{"compound": "first transition state in the aqueous cleavage of the Si-Ge bond of Si(OH)2-Ge on an edge of a ten-atom cage cut from silicon and capped with H, as on a (100) face, with Si elsewhere (a cluster model of SiGe) by HF", "system": "3 further explicit waters, etchant at 1 mol/L, associative path; at this point: Si-F forms and H transfer", "method": "B3LYP-D4/C-PCM", "Si(central)–Ge(leaving) bond length [Å]": 2.450, "abs(ν_imag) [cm^-1]": 181, "d(Si–F) of the forming bond [Å]": 2.207, "attack angle relative to the bond to the leaving group [°]": 174}